First-principles data

trigonal Au1 Cu2 Hf3 Zn3 in P31m, trigonal, Zr substituting for Hf (Zr_Hf), 1 in 9; DFT-PBEsol; density of states N(E) averaged over approximately E_F ± 0.4 eV 0.610 states/eV per atom
tetragonal Au2 In1 Pd1 in I4̄m2, tetragonal, Zn substituting for In (Zn_In), 1 in 8; PET-MAD-S 1.6 (machine-learned potential); substitution energy 0.2 eV
monoclinic Lu4 S1 Se1 Te2 in P2/m, monoclinic; PET-OMAD-S (machine-learned potential); bulk modulus 66 GPa
Sr4PbSe5 in I4/m, (100) surface, 14.7 Å film; r2SCAN+rVV10; ionization potential (IP) 4.4 eV
monoclinic Ge3 Pt4 Si1 Zr4 in Pm, monoclinic; DFT-r2SCAN; mixing energy relative to ZrPtSi and ZrPtGe in the Pnma structure -3.315 meV/atom
rhombohedral Al1 In1 P1 Sb1(112̄0) surface in R3m, rhombohedral, 8.4 Å film; DFT-HSE06; ionization potential (IP) 5.2 eV
ZrTa4C5 in I4/mmm; PET-OMAD-S (machine-learned potential); V/N 11 Å3/atom
Ga5AlP2Sb4 in P1, neutral Ga vacancy (site 2 of 3), 24-atom cell; DFT-r2SCAN; average outward displacement of the defect's nearest neighbors -0.153 angstrom; maximum atomic displacement in the host lattice 0.447 angstrom
orthorhombic Co3 Ni3 Si4 in Pmm2, orthorhombic, neutral Ni-site vacancy (V_Ni) (next to 2 Co, 3 Ni and 6 Si), 30-atom cell, from the pure elements; DFT-PBEsol; defect formation energy 1.7 eV
ZrTi4 in C2/m, W substituting for Ti, 1 in 24; TM (remark: doubtful: it includes the strain energy of another functional's geometry); substitution energy 0.6 eV
double perovskite Ba2CdWO6 in Fm-3m, neutral Ba vacancy, 30-atom cell; DFT-HSE06; computed width of the largest electronic gap close to E_F 3.304 eV; computed HOMO-LUMO gap 0.584 eV; total spin moment m_s of the cell 2 μB; largest local magnetic moment (spin contribution) 0.541 μB
tetragonal Ga2 S4 Sb1 in I4/m, tetragonal, Ge substituting for Sb (Ge_Sb), 1 in 4; LAK (remark: doubtful: it includes the strain energy of another functional's geometry); substitution energy 0.1 eV
orthorhombic Ni1 V1 Zr1 in Amm2, orthorhombic, neutral Ni-site vacancy (v_Ni) (next to 2 Ni, 4 V and 6 Zr), 36-atom cell, from the pure elements; PET-OMat-S (machine-learned potential); defect formation energy 2.8 eV
orthorhombic Ag3 Pd13 in Amm2, orthorhombic, neutral Pd-site vacancy (V_Pd) (site 3 of 7), 32-atom cell, Pd-rich; TM (remark: doubtful: it includes the strain energy of another functional's geometry); defect formation energy 1.8 eV
V4WRu, (110) film, about 8 Å thick, with Os for the outermost Ru; DFT-HSE06; computed band gap E_g 0.0 eV
orthorhombic B6 Cr5 in Cmmm, orthorhombic; DFT-r2SCAN; density of states N(E) averaged over approximately E_F ± 0.4 eV 0.597 states/eV per atom
rhombohedral C4 N3 O1 Ti8 in R3̄m, rhombohedral, neutral O self-interstitial (Oᵢ), 32-atom cell, from the pure elements; DFT (LDA) (remark: doubtful: it includes the strain energy of another functional's geometry); defect formation energy 0.6 eV
trigonal Au5 Cu3 Sn8 in P3m1, trigonal, neutral interstitial N atom (Nᵢ), 48-atom cell; DFT-r2SCAN; maximum atomic displacement in the host lattice 0.529 angstrom
cubic Ca3 Fe1 O4 in Pm3̄m, cubic; rSCAN; largest local magnetic moment (spin contribution) 3.663 μB
trigonal B1 In1 Sb2(112̄0) surface in P3m1, trigonal, 4.0 Å film; BEEF-vdW; ionization potential (IP) 5.1 eV
tetragonal Ga2 Pt7 Sn1(100) surface in I4/mmm, tetragonal, 4.0 Å film; LDA (VWN) (remark: doubtful); density of states N(E) averaged over approximately E_F ± 0.2 eV 0.584 states/eV per atom
triclinic Fe1 Nb1 S6 Ta1 in P1, triclinic; r2SCAN+D3(BJ); CBM effective mass 1.01 m0
monoclinic O1 Sb1 Se1 in C2, monoclinic, sheet, 1 layer; HSE06+D3(BJ) (remark: doubtful: it includes the strain energy of another functional's geometry); E_f -0.5 eV per atom
HfTiN in C2/m; SevenNet-l3i5 (machine-learned potential); E_f -1.3 eV per atom